formula; symmetry; system; method; defect formation energy [eV]
ordered IrGa₀.₂Al₀.₈; #123; neutral Ir antisite on the Al site (site 2 of 2), 40-atom cell, from the pure elements; MACE-MPA-0 (machine-learned potential); 3.52
Mg-Zr-Rh-Zn compound MgZrRhZn; #216; neutral Rh antisite on the Zr site, 32-atom cell, from the pure elements; PET-OMat-S (machine-learned potential); 0.94